First-principles data

* In3Na2TiO6 (space group C2/m): PBEsol magnetic moment 0.09 μB/atom